the aqueous cleavage of the Si-O bond of SiF3-OSi(OSiH3)3 (a cluster model of SiO2) by acid hydrolysis with H3O⁺, 3 further explicit waters, etchant at 1 mol/L, associative path
functional: ωB97M-V/SMD//B3LYP-D4
remark: this method missed its lab check; probably too high, as the hydronium must stay beside the bond
electronic energy of the reactant complex relative to the isolated reactants: -33.5 kJ mol⁻¹
electronic energy of TS1 (Si–O bond formation) relative to the isolated reactants: -25.3 kJ mol⁻¹
electronic energy of the first intermediate (adduct) relative to the separated reactants: -38.4 kJ mol⁻¹
ΔE_elec of the H-transfer transition state TS2 vs. separated reactants: -24.6 kJ mol⁻¹
ΔEel(separated reactants → adduct IM2): -34.5 kJ mol⁻¹
ΔE(TS3, H transfer) relative to isolated reactants: -16.8 kJ mol⁻¹